Calculations on a regular Si-O bond near the interface of HfO2/nitrided SiO2 on Si(001) (1.4 Å into the amorphous SiO2 from interface 2, the first interface of SiO2 with HfO2, total charge 0, reaction: Si-O + H2O → Si-OH + H-O) with r2SCAN (remark: one path at one site in one model; not checked against measurements) yield a reverse barrier of 0.41 eV.
Calculations on V_O near the interface of orthorhombic HfO₂ with its (100) face on amorphous SiO₂ (5.0 Å into the amorphous SiO2 from interface 1, total charge 0, reaction: Si-Si + a free H atom → Si• + H-Si, or a bridge of H) with r2SCAN (remark: one path at one site in one model; an end point may not be fully relaxed; may include a change elsewhere in the stack; not checked against measurements) yield a reverse barrier of 1.44 eV.
Calculations on an O vacancy near the interface of amorphous Al2O3 on SnO(001) (1.7 Å into the amorphous Al2O3 from interface 1, total charge +1, reaction: H in the O vacancy → the vacancy + H on a nearby anion) with HISS (remark: one path at one site in one model; the products have a lower arrangement; not checked against measurements) yield a reverse barrier of 0.58 eV and a reaction energy (final less initial state) of 1.89 eV.
Calculations on a Si dangling bond (backed by two Si and one O) near the interface of SiO2 on Si(001) (model 3) (0.7 Å into the Si from interface 2, total charge 0, reaction: Si• + H2O → Si-OH + H) with LC-ωPBE (remark: one path at one site in one model; the bonds that change differ from those named; the released atom ends up bonded, not free; only one step of a longer route, starting from an intermediate; not checked against measurements) yield a reverse barrier of 1.09 eV.
With rev-vdW-DF2//r²SCAN+rVV10, we obtain for the etch step *WOF3 + *F → WOF4(g) (the W is an adatom, and takes F from the terrace) on W(110) with a terrace F coverage of 3.5 nm⁻² (1.13 nm² cell) (remark: not checked against measurements; a higher saddle may lie on the way) a reverse barrier (from the adsorbed products) of 0.24 eV.
Calculations on the reaction RuCp2 → Ru(C5H5)* + C5H5* (dissociative adsorption) on clean Ta(110) (1.23 nm² cell) with rev-vdW-DF2//r²SCAN+rVV10 (remark: r2SCAN+rVV10 missed its lab check on barriers; a higher saddle may lie on the way; the saddle covers only a later part of the step; the saddle covers only part of the step) yield a reverse barrier of 1.54 eV.
With r²SCAN+rVV10, we obtain for the etch step (*Si)2SiF2 + Cl2(g) → (*Si)SiClF2 + *SiCl (Cl2 breaking the Si-Si back bond; once the site has reacted with 1 F2) on Si(100)(2×1) with two F atoms per dimer (one on each Si) (1.18 nm² cell) (remark: this method missed its lab check on barriers; a lower path may exist; for an etchant aimed at that atom, though a free one may go elsewhere; the molecule's second half may instead land elsewhere or escape) a reverse barrier of 2.92 eV.
With r²SCAN+rVV10, we obtain for the etch step (*N)2SiF2 + Cl(g) → (*N)SiClF2 + *N• (Cl• breaking the Si-N back bond, from the Si side; once the site has reacted with 1 HF; the site also has a dative bond to *NH2) on β-Si3N4(0001) with 6.0 F and 6.0 NH per nm² (1.50 nm² cell) (remark: this method missed its lab check on barriers; any barrier to the etchant's arrival is left out; other bonds change too; semilocal DFT tends to lower or remove radicals' barriers; the saddle covers only a later part of the step; the saddle covers only part of the step; the saddle may be that of another motion) a reverse barrier of 0.60 eV.
Calculations on the reaction O-H* + SiH2(NEt2)2 → O-SiH2(NEt2)* + HNEt2 (first ligand exchange) on hydroxylated (1̄11) surface of monoclinic HfO₂, bearing 2.3 terminal and 2.3 bridging OH groups per square nanometre (1.31 nm² cell) with rev-vdW-DF2//r²SCAN+rVV10 (remark: r2SCAN+rVV10 missed its lab check on barriers; a barrierless path may exist; a higher saddle may lie on the way; a lower path may exist; the by-product is still bonded; the reference surface relaxed to a lower form) yield a reverse barrier (from the adsorbed products) of 0.33 eV.
Calculations on Si dangling bond back-bonded to two N and one O near the Si₄O₅N₂/Si(001) interface (1.9 Å into the amorphous Si4O5N2 from interface 1, total charge 0, reaction: Si-H + H2S → Si-SH + H2) with r2SCAN (remark: one path at one site in one model; an end point may not be fully relaxed; the products have a lower arrangement; not checked against measurements) yield a reverse barrier of 1.99 eV and a reaction energy (final less initial state) of 0.22 eV.
Calculations on the reaction SiH4(g) + NH2* → NH(SiH3)* + H2(g) (exchange with a surface group; the two bonds swap partners) at a surface Ga atom on (0001) surface of GaN, hydrogen-terminated away from the reaction site (H on three top atoms in four, a neighbouring Ga bears H, 1.05 nm² cell) with ωB97M-V//r²SCAN+rVV10 (remark: not checked against measurements; a higher saddle may lie on the way; the saddle covers only a later part of the step; the saddle covers only part of the step; the surface rearranged as it relaxed) yield a reverse barrier (from the adsorbed products) of 0.55 eV.
With HSE06-D3(BJ)//r²SCAN+rVV10, we obtain for the reaction S-H* + SiMe3(NMe2) → S-SiMe3* + HNMe2 (first ligand exchange) on zinc-blende ZnS(110), with one H2S for each top Zn, a third of them split into SH and H (1.22 nm² cell) (remark: r2SCAN+rVV10 missed its lab check on barriers; a barrierless path may exist; a higher saddle may lie on the way; a lower path may exist; the reference surface relaxed to a lower form; the saddle covers only a later part of the step; the saddle covers only part of the step) a reverse barrier (from the adsorbed products) of 1.10 eV.